Task: estimate the HSE06 on r²SCAN geometries result for an O atom (bonded to 1 Ga and 2 Zn; 3.36 Å from the defect) at an O vacancy (charge 0; the missing O was bonded to 2 Ga and 2 Zn; nearest metals Ga at 1.5 Å, Ga at 1.6 Å, Zn at 2.5 Å, Zn at 3.3 Å and Zn at 3.6 Å) in low-density a-InGaZnO₄ (ρ = 5.24 g/cm³) (remark: such values missed their lab check; a learned potential made the glass; the sign means little, as η is near 1).
Answer: quadrupole coupling C_Q of ¹⁷O -3.51 MHz